Q: What does HSE06 hybrid DFT give for chromium incorporated on the tin sublattice in rutile SnO2 (charge +1, spin 1/2, about D2h symmetry, nucleus: Sn with 6 O at 2.06 to 2.09 Å, 5.87 Å from the atom with the most spin, mean of 4 alike) (remark: the ground state is unsure; the isotropic part lacks core polarization)?
A: The isotropic component of the tin-119 hyperfine tensor is -13.6 MHz and the anisotropic ¹¹⁹Sn hyperfine coupling constant b (A∥ = a + 2b) is -0.32 MHz.